PBEsol+SOC gives Mg5VO6 (C2/m) a harmonic mean of the directional hole effective masses of 4.867 m₀, a highest spin moment of any atom of 2.542 μB and a highest atom-resolved orbital moment m_L in absolute value of 0.031 μB.